Calculated properties

According to transition-state theory on r2SCAN+rVV10 with PBEsol's prefactor, one Ag adatom at the triangular-microfaceted B step of the Ru(0001) surface (remark: this method missed its lab check on barriers; the slab's magnetism may be an artefact; only a scale, as the barrier is under 3 kT) has a rate per path of hopping on the terrace (25 °C) of 6e+10 s⁻¹, a rate per path of hopping on the terrace (100 °C) of 1.1e+11 s⁻¹, a rate per path of hopping on the terrace (250 °C) of 2.2e+11 s⁻¹ and a rate per path of hopping on the terrace (400 °C) of 3.2e+11 s⁻¹. According to harmonic transition-state theory on r2SCAN+rVV10//rev-vdW-DF2, Mo(NH$_3$)P(PF$_3$)$_2$* → Mo(NH$_3$)(PF$_3$)$_2$* + P* on the Mo/N-terminated β-Mo$_2$N(001) surface (remark: the same calculation in rev-vdW-DF2 missed its lab check on barriers; only an estimate, as no saddle converged) has a log10 of the forward rate constant in s⁻¹ (200 °C) of 10.9, a log10 of the forward rate constant in s⁻¹ (300 °C) of 11.1, a log10 of the forward rate constant in s⁻¹ (400 °C) of 11.3 and a log10 of the backward rate constant in s⁻¹ (300 °C, per site at unit coverages) of 12.0. At the PBEsol ΔSCF on r2SCAN+rVV10 geometries level, a Cl atom (bonded to Mo; Cl-Mo 2.42 Å) of intact adsorbed MoO2Cl2 on bare InP(110) (coverage 0.68 per nm²) (remark: its lab check passed, but had no case like this; less sure, as electrons probably drifted into a level that the hole pulls down) shows a core-level Cl 2p3/2 binding energy (from the vacuum level of the adsorbate-free surface, calibrated to one measured line) of 203.11 eV. According to r2SCAN on HSE06 geometries, a complex of Al at the Ga position and F at the N position in α-gallium(III) nitride (q = +1, S = 1/2, approximate Cs symmetry) (remark: this charge is never the stable one) has a net spin on all the Al atoms of 0.00 electrons, a net spin on all the F atoms of 0.13 electrons, a net spin on all the Ga atoms of 0.50 electrons and a net spin on all the N atoms of 0.37 electrons. According to transition-state theory with Eckart tunneling on PBE0-D3(BJ)//ωB97X-D3(BJ), the gas-phase protonolysis SiH$_2$(N(CH$_3$)$_2$)(OH) + H$_2$O → SiH(N(CH$_3$)$_2$)(OH)$_2$ + H$_2$ (remark: the same calculation in ωB97M-V missed its lab check on rates) has a log10 of the rate constant in cm³ molecule⁻¹ s⁻¹ (100 °C, high-pressure limit) of -29.5, a log10 of the rate constant in cm³ molecule⁻¹ s⁻¹ (200 °C, high-pressure limit) of -26.4, a log10 of the rate constant in cm³ molecule⁻¹ s⁻¹ (300 °C, high-pressure limit) of -24.3 and a log10 of the rate constant in cm³ molecule⁻¹ s⁻¹ (400 °C, high-pressure limit) of -22.7. At the HSE06 level, Rh at the Hf position in ordered Hf$_{0.5}$Zr$_{0.5}$O$_2$ [Pc] (polar orthorhombic phase, Hf and Zr in alternate (001) planes, charge 0, spin 1/2, about C1 symmetry, nucleus: Zr with 7 O at 2.06 to 2.29 Å, 3.62 Å from the atom with the most spin) (remark: hardly checked against measurements for such a metal; the isotropic part lacks core polarization) shows an axial ⁹¹Zr hyperfine coupling b (A∥ = a + 2b) of -2.40 MHz. At the PBEsol level, N at the coincidence interface of Ru(0001) with β-Si$_3$N$_4$(0001) (1 solute per 1.58 nm², 25:3 surface unit cell match, twist angle 30°, Si$_3$N$_4$ strain 2.6% and 2.6%) (remark: the same calculation in r2SCAN missed its lab check; an idealized interface, with no sites tried inside the Si3N4; the fracture surfaces are metastable; includes a transfer of charge that parted faces wouldn't have) shows a Rice-Wang change in the work of separation per solute atom (negative if embrittling) (solute on the Si3N4 fracture surface) of 1.55 eV. According to r2SCAN+rVV10, the reaction H(surface) + HBr(g) → Br(surface) + H2(g) on Ge(100)-(2×1), with one H on each dimer atom, after replacing 0.8 H per nm² by Br (1.28 nm² cell) (remark: this method missed its lab check on metals) has a mean reaction energy (from zero up to this coverage) of -0.89 eV. At the PBEsol + harmonic transition-state theory on rescaled r2SCAN geometries and vibrations level, Cl migration by the interstitial mechanism in Nb4N3 [I4/mmm] (on the way Cl takes a site of N and pushes that atom out, in the fastest direction, along [001], under 1 bar of Cl2, as if the solution stayed dilute and no compound formed) (remark: not checked against measurements; the small cell strains the saddle, raising its energy; a lower path may have been missed) shows a log10 of the permeability in atoms/(m s) (100 °C) of -69.4, a log10 of the permeability in atoms/(m s) (400 °C) of -30.5 and a log10 of the permeability in atoms/(m s) (800 °C) of -12.4. According to LAK with a full core hole on r2SCAN geometries, an O atom (neighbours Ga at 1.84 Å (which has 4 O), Zn at 1.92 Å (4 O), In at 2.07 Å (5 O)) in reduced-density amorphous InGaZnO$_4$ (ρ = 5.53 g cm⁻³) (quenched sample no. 8, free of defects, convolved with a 1 eV broadening function, energies calibrated on the observed peak of ZnO) (remark: such values missed their lab check; a learned potential made the glass) has an onset of the O K-edge absorption (where the cross-section reaches 0.25 Mb) of 532.42 eV, a centroid of the O K-edge absorption (over 528 to 548 eV) of 538.36 eV and a peak energy of the O K-edge absorption (the only peak) of 534.8 eV. According to harmonic transition-state theory on rev-vdW-DF2, the reaction Rh(MeCp)(chd)* → Rh(cyclo[C(CH2)CHCHCHCH])(chd)* + H* on Rh(111) precovered with 5.7 NH per nm² (1.57 nm² cell, chd: 1,3-cyclohexadiene) (remark: this method missed its lab check on clean surfaces' barriers; the barrier may be far too high, as the path may not begin at the reactant's lowest pose; any barrier to entering the layer is left out; may be too fast, as any rise to the separated fragments isn't counted) has a log10 of the reaction probability per collision from the gas (300 °C, if the layer doesn't block it) of -5.9. According to RPBE//r2SCAN+rVV10, the reaction Ca(Me2amd)* + F* + H(Me2amd)(g) → Ca(Me2amd)2* + HF(g) (Me2amd = N,N'-dimethylacetamidinate) at a top Ca atom (originally bonded to 7 F) on CaF$_2$(111) (1.52 nm² supercell) (remark: not checked against measurements; a state may be metastable) has a reaction energy of the ligand's uptake of 2.11 eV. At the PBEsol level, amorphous W30Si45C25 (melt-quenched) (remark: some light atoms bonded to each other; a learned potential made the glass) shows a shortest distance from C to the nearest C of 1.36 Å, a shortest distance from C to the nearest W of 1.98 Å, a shortest distance from C to the nearest Si of 1.80 Å, a shortest distance from W to the nearest W of 2.62 Å, a shortest distance from W to the nearest Si of 2.37 Å and a shortest distance from Si to the nearest Si of 2.27 Å. At the harmonic transition-state theory on optB88-vdW//rev-vdW-DF2 level, the H-transfer step from adsorbed COH to the Pt(111) surface, COH* → CO* + H* (remark: the same calculation in rev-vdW-DF2 missed its lab check on barriers) shows a log10 of the forward rate constant in s⁻¹ (200 °C) of 3.9, a log10 of the forward rate constant in s⁻¹ (300 °C) of 5.5, a log10 of the forward rate constant in s⁻¹ (400 °C) of 6.6 and a log10 of the backward rate constant in s⁻¹ (300 °C, per site at unit coverages) of -0.1. According to ωB97X-D3(BJ), the product complex of the gas-phase ligand exchange TiCpCl3 + AlH3 → TiHCl3 + AlH2Cp (singlet state) has a Al-C distance (bond that the reaction forms) of 2.22 Å and a Al-C Mayer bond order (bond that the reaction forms) of 2.02. According to harmonic transition-state theory on r2SCAN+rVV10//rev-vdW-DF2, Nb(CH$_3$)$_3$Cl$_2$* dissociation into Nb(CH$_2$)(CH$_3$)$_2$Cl$_2$* and H* on Si-terminated NbSi$_2$(10-12) with 7.8 preadsorbed Cl atoms per nm² (supercell area of 1.53 nm²) (remark: the same calculation in rev-vdW-DF2 missed its lab check on clean surfaces' barriers; the layer has a lower arrangement that the search missed; the surface itself rearranges; the layer rearranges into a higher form than its reference, and a lower one may exist; may be too fast, as any rise to the separated fragments isn't counted) has a log10 of the reaction probability per collision from the gas (300 °C, if the layer doesn't block it) of -20.9. At the PBEsol on r2SCAN geometries level, the recoil ejection of O from the surface of bare (110)-oriented IrO$_2$ surface (topmost O, bonded to 2 Ir atoms of the slab, initial velocity along the outward normal, 1.20 nm² supercell, T = 0 K) (remark: not checked against measurements) shows a frozen-atom removal energy (to take neutral O far away with every atom frozen) of 6.30 eV. At the HISS level, near-interface V_Ga, fully strained (pseudomorphic) Al$_{0.25}$Ga$_{0.75}$N on GaN(0001) (d = 3.6 Å from interface 1 into GaN, (0001) Ga-face of GaN abutting Al$_{0.25}$Ga$_{0.75}$N, NN: 4 N) (remark: one site in one model; the defect moves or rebonds away from this site; a broken-symmetry spin state; the same calculation in HSE06 missed its lab check) shows an effective correlation energy U (charge +2) of -1.25 eV and an effective correlation energy U (charge +1) of 1.00 eV. At the r2SCAN on HSE06 geometries level, a complex of F at the O position and Zr at the La position in hexagonal lanthanum(III) oxide (charge +1, spin 1/2, on the O site with 6 La at a mean 2.73 Å, about C1 symmetry, nucleus: La with 7 O at 2.37 to 2.97 Å, 3.57 Å from the atom with the most spin) (remark: hardly checked against measurements for such a metal; the isotropic part lacks core polarization) shows an isotropic ¹³⁹La hyperfine coupling a of -6.26 MHz and an axial ¹³⁹La hyperfine coupling b (A∥ = a + 2b) of 4.81 MHz. At the PBEsol at r2SCAN's lattice level, a complex of N at the O position and an Al vacancy defect in α-aluminium oxide [R-3c] (charge -3, C1 symmetry, local vibrational mode: the only one) (remark: its lab check passed, but had no case like this; may lie within the host's longitudinal optical band) shows a harmonic wavenumber of 915 cm-1. According to rev-vdW-DF2, the reaction Cu(acac)2(g) + chd(g) → Cu(s) + Hacac(g) + C6H6(g) + CH3C(CH2)OH(g) + CH2CO(g) (Hacac: acetylacetone (enol), acac: acetylacetonate, chd: 1,3-cyclohexadiene) (remark: this method missed its lab check, putting depositions too far uphill) has an electronic reaction energy of 0.45 eV, a reaction free energy with each gas at 1 bar (200 °C) of -1.26 eV, a reaction free energy with each gas at 1 bar (300 °C) of -1.58 eV and a reaction free energy with each gas at 1 bar (400 °C) of -1.89 eV. According to transition-state theory on HSE06-D3(BJ)//r2SCAN+rVV10, the etch step (*Si)SiI3 + HF(g) → *SiH + SiI3F(g) (HF breaking the last Si-Si back bond) on H-terminated Si(111) (one H per surface Si atom) (cell area 1.15 nm²) (remark: r2SCAN+rVV10 missed its lab check on barriers; a lower path may exist) has a log10 of the rate of crossing the barrier in s⁻¹ (from the gas at 1 Torr, per free site, 25 °C) of -30.1, a log10 of the rate of crossing the barrier in s⁻¹ (from the gas at 1 Torr, per free site, 250 °C) of -16.0, a log10 of the rate of crossing the barrier in s⁻¹ (from the gas at 1 Torr, per free site, 600 °C) of -8.3, a log10 of the rate constant of crossing the barrier in s⁻¹ (from the adsorbed state, 25 °C) of -24.3 and a log10 of the rate constant of crossing the barrier in s⁻¹ (from the adsorbed state, 250 °C) of -9.0. According to r²SCAN, interphase-boundary diffusion of N along the coincidence-matched Mo(110)/Ru(0001) interface (near-coincidence match 15:16, rotated through 24.7°, Ru layer strained in plane by 3% and 0.9%) (remark: this method missed its lab check; an idealized interface) has a migration barrier of the interstitial N (along [-111]) of 1.32 eV and a migration barrier of the interstitial N (along [1-12]) of 1.32 eV. At the LAK on r2SCAN geometries level, β-Ga2O3 (C2/m) with P on 4.17% of the Ga sites (1.6×10²¹ cm⁻³) (periodic array of neutral dopants, site beside 4 O, at the undoped r2SCAN lattice, site symmetry m, no spin-orbit coupling) (remark: not checked against measurements; another form is close in energy, and other methods may prefer it) shows a calculated mean energy of the P s level in the gap (above the valence band edge) of 2.50 eV, a calculated bottom of the P s level in the gap (above the valence band edge) of 2.29 eV, a calculated top of the P s level in the gap (above the valence band edge) of 2.56 eV, a filling of the P s level in the gap of 100 % and a share on P of the P s level in the gap of 33 %. According to HSE06 on r2SCAN+rVV10 geometries, polar orthorhombic (Pca21) ZrO2 with Mg on 6.25% of the cation sites and Mo on 6.25% of the cation sites (stress-free, one quasi-random Zr28Mg2Mo2O64 cell, uniform polarization reversal with the polar and spacer layers swapping roles) (remark: the band's highest image may be no saddle; another path to the same state is lower) has a calculated band gap (at the transition state) of 3.64 eV. At the HSE06 level, oxygen vacancy near the Al$_2$SiO$_5$/GaN(0001) interface (d = 3.0 Å into a-Al$_2$SiO$_5$ from interface 1 (GaN Ga face (0001) / Al$_2$SiO$_5$), site bonded to 1×Al + 1×Si) (remark: one site in one model; a metastable level; includes a wider rearrangement of the stack; not converged with the cell's size; a lower structure may be missing; this method missed its lab check; includes rebonding) shows a vertical level above valence band of GaN (charge +1 to +2) of -0.30 eV, a relaxation energy after the vertical transition (charge +1 to +2) of 3.36 eV and a mass-weighted displacement ΔQ between the charge states (+2/+1) of 16.2 amu^½ Å. At the rev-vdW-DF2 level, the band of the bend of OH bonded to two Hf (the 3rd highest in wavenumber of 3 such; one mode per cell) at the reacting site before the step O-H* + SiMe3(NMe2) → O-SiMe3* + HNMe2 on amorphous HfO$_2$ surface carrying 6.7 × 10¹⁴ OH/cm² (1.2 nm² surface cell) (remark: not checked against measurements; one small patch, and a learned potential made the glass) shows an infrared intensity (per cell, field normal to the surface) of 22 km/mol. According to optB86b-vdW on r2SCAN geometries, Be migration by the vacancy mechanism in W [Pm-3n] (on W's site, paired with a vacancy of W) (remark: not checked against measurements) has a migration barrier (within the (001) plane) of 2.37 eV, a upper bound on the migration barrier (in all three dimensions) of 2.49 eV, a top of the highest hop in which the guest moves (above the lowest guest-vacancy pair) of 1.54 eV and a solute-vacancy binding energy (positive if they attract) of 0.02 eV. At the r2SCAN+rVV10 level, Al,Gd-codoped polar orthorhombic (Pca2_1) Hf$_{0.5}$Zr$_{0.5}$O$_2$ with Al on 6.25% and Gd on 6.25% of the cation sites and compensating vacancies on 3.12% of the O sites (zero stress, one Hf$_{14}$Zr$_{14}$Al$_2$Gd$_2$O$_{62}$ SQS supercell, coherent switching, oxygen moving across the cation planes, Pbcm pathway) (remark: 4f levels left out) shows a volume per cation site (at the transition state) of 32.72 Å³ and a calculated band gap (at the transition state) of 3.55 eV. According to HISS, a complex of N at the O position and a Ga vacancy defect in beta-gallia (Ga site with 4 O neighbours at a mean 1.84 Å and O site with 3 Ga neighbours at a mean 1.87 Å, magnetic moment 0 μ_B at q = +2 and 1 μ_B at q = +1) (remark: one charge is never the lowest (negative U); the same atoms are lower as another defect; it has rearranged away from the named sites; such values missed their lab check) has a relaxation energy (charge +2, from the geometry of charge +1) of 1.79 eV, a Huang Rhys factor (charge +2, from the geometry of charge +1) of 43, an effective phonon energy (charge +2, along the +2/+1 configuration coordinate) of 38 meV, a relaxation energy (charge +1, from the geometry of charge +2) of 1.77 eV, a Huang Rhys factor (charge +1, from the geometry of charge +2) of 40 and an effective phonon energy (charge +1, along the +2/+1 configuration coordinate) of 40 meV. According to r2SCAN molecular dynamics, the recoil ejection of SiF from the surface of hydroxylated α-cristobalite SiO$_2$(101) (4.9 OH/nm², as single silanols) with 0.6 HF/nm² added (COM kick to SiF along the outward normal, E$_{recoil}$ = 27.94 eV, 3 Si-O bonds to slab, group's Si at depth 3.13 Å from topmost atom, A$_{cell}$ = 1.63 nm², T = 0 K, one run) has a kinetic energy of the SiF along the normal (at 52.11 fs) of 4.66 eV, a kinetic energy of the SiF along the normal (at 64.11 fs) of 3.46 eV, a kinetic energy of the SiF along the normal (at 79.04 fs) of 2.68 eV, a kinetic energy of the SiF along the normal (at 93.93 fs) of 2.20 eV and a kinetic energy of the SiF along the normal (at 111.93 fs) of 1.91 eV. According to optB88-vdW//rev-vdW-DF2, HCO adsorbed on Mo(110) precovered with 5.3 I per nm² (1.12 nm² cell) (remark: the same calculation in rev-vdW-DF2 missed its lab check on clean surfaces) has a formation energy (against CH4(g), H2O(g) and H2(g)) of 0.88 eV and a change in adsorption energy from the clean surface (positive if weaker) of 0.73 eV.